{"formula": "bare In₀.₅Ga₀.₅As (110) substrate", "case": "Cl atom (bonded to Hf, and to In of the surface) of intact adsorbed HfCl4, θ = 0.69 nm⁻²", "xc": "PBEsol ΔSCF on r2SCAN+rVV10 geometries", "remark": "its lab check passed, but had no case like this; the alloy is an ordered stand-in", "Cl 2p3/2 core ionization energy (relative to the vacuum level of the surface with no adsorbate, calibrated using one experimental peak) [eV]": 204.18}
{"formula": "TiO₂(110) (rutile, clean surface)", "case": "Cl atom (in Cl3Si; bonded to Si, and to Ti of the surface; Cl-Si 2.11 Å, Cl-surface Ti 2.67 Å) of the adsorbed product of the step Si2Cl6 → SiCl3* + SiCl3* (SiCl3 = trichlorosilyl), θ = 0.87 nm⁻²", "xc": "HSE06 ΔSCF on r2SCAN+rVV10 geometries", "remark": "its lab check passed, but had no case like this; the product may have lower forms", "Cl 2p3/2 core ionization energy (relative to the vacuum level of the surface with no adsorbate, calibrated using one experimental peak) [eV]": 205.69}